Computed values

We ran HSE06 on a neutral barium-site vacancy in As₄Ba₂In₂Sr (space group P-1) (36-atom cell) and found that its calculated largest energy gap near the Fermi level is 0.646 eV and its calculated highest occupied to lowest unoccupied eigenvalue gap is 0.000 eV.
We ran HISS on platinum substituting for nickel in As₂HfNi₂ (space group P-3m1) (1 in 12) and found that its N(E) within ~0.4 eV of EF is 0.332 states/eV per atom.
When a neutral niobium interstitial in F₅Nb₂ (space group Im-3m) (42-atom cell, Nb-rich) is calculated with MS-PBEl (remark: doubtful: it includes the strain energy of another functional's geometry), the defect formation energy is 2.80 eV.
We ran HISS on the (100) surface of Hf2Si (space group I4/mcm) (9.8 Å film) and found that its calculated band gap is 0.00 eV.
We ran r2SCAN+SOC on the (11-20) surface of IrRhSi₂Zn₄ (space group P-6m2) (10.1 Å film) (remark: doubtful: it includes the strain energy of another functional's geometry) and found that its surface energy σ is 1.60 J/m².
We ran PBEsol on neutral nickel on the selenium site (site 3 of 3) in a sheet of Ni₂SSe₃ (36-atom cell) and found that its work function φ is 5.12 eV.
When Br substituting for Cl (site 4 of 4) in W2NCl8 (space group P-1) (1 in 24) is calculated with N12, the N(E) within ~0.4 eV of EF is 0.647 states/eV per atom.
When the (010) surface of As₂CrMo (space group Pmc2₁) (18.7 Å film) is calculated with HSEsol (remark: doubtful: it includes the strain energy of another functional's geometry), the surface energy σ is 2.59 J/m².
We ran BLYP on Al₃CuRu (space group I4mm) and found that its N(E) within ~0.2 eV of EF is 0.250 states/eV per atom.
We ran r2SCAN0 on a neutral Ti vacancy in FeTi2O5 (space group P-1) (32-atom cell) and found that its calculated largest energy gap near the Fermi level is 4.718 eV, its calculated highest occupied to lowest unoccupied eigenvalue gap is 4.718 eV, its cell spin magnetic moment is 0.000 μB and its largest local spin magnetic moment μ_spin is 4.181 μB.
We ran r2SCAN on Cu₃IrNbRu₃ (space group P3m1) and found that its N(E) within ~0.4 eV of EF is 0.730 states/eV per atom and its mixing enthalpy with respect to P-3m1 Cu₃Ru₃Ir₂ and P-3m1 Cu₃Ru₃Nb₂ is 18.66 meV/atom.
We ran HSE06 on niobium substituting for titanium (site 3 of 3) in CNTiW (space group P3) (1 in 9) and found that its energy of substitution is 0.03 eV.